Calculated properties

When CB4Cl6O (space group R3m, No. 160) is calculated with HSE06+D3, the computed band-gap energy is 5.41 eV.
We ran vdW-DF-cx on Nb3Mn5Co3Ga (space group P3m1, No. 156) and found that its DOS within ~0.4 eV of EF is 1.211 states/eV per atom.
We ran r²SCAN on Fe5B2 (space group C2/c, No. 15) (remark: doubtful) and found that its lowest optical-branch frequency at the BZ center (negative for an imaginary mode) is 119.1 cm^-1.
When Ni8CuAu3 (space group P-6m2, No. 187) is calculated with optPBE-vdW, the DOS within ~0.4 eV of EF is 1.800 states/eV per atom, the near-EF spin polarization is -44.26 % and the largest on-site spin moment is 0.460 μB.
We ran LDA on Cd4SeTeS2 (space group Amm2) (-1.6% biaxial strain in the (100) plane) and found that its V/N is 26.9 A^3/atom.
We ran PBEsol on Ni7PtSn8 (space group P-3m1) and found that its bulk elastic modulus is 131 GPa.
We ran CHGNet 0.3.0 (machine-learned potential) on HfRh3B (space group Pm-3m, No. 221) and found that its polycrystalline shear modulus in the Voigt-Reuss-Hill approximation is 40.80 GPa, its VRH Young's modulus is 115.3 GPa, its elastic tensor component C11 is 311.9 GPa, its elastic tensor component C12 is 177.6 GPa, its elastic tensor component C44 is 28.89 GPa and its isotropic Poisson ratio (VRH) is 0.413.
When YAg2Pb2 (space group I4/mmm, No. 139) is calculated with SCAN+rVV10, the formation energy from the elements is -0.19 eV/atom.
When ZnGeO3 ilmenite (+1.5% [1-100]/[0001] shear strain) is calculated with r²SCAN, the me* is 0.25 m0.
We ran PBEsol on C8H6N2O2Te4 (space group P-1, No. 2) and found that its DOS within ~0.4 eV of EF is 0.097 states/eV per atom.
We ran r²SCAN+D3(BJ) on C10H8N2S2 (space group P21/c) (at 4 GPa) and found that its directionally averaged hole effective mass (harmonic mean) is 1.169 m0.
We ran HSE06 on Cd4S3Se (space group Pm, No. 6) (+3% [100]/[001] shear strain) and found that its computed Eg^dir is 1.911 eV, its directionally averaged hole effective mass (harmonic mean) is 0.433 m0, its E_strain is 1.156 meV/atom and its τ is 0.465 GPa.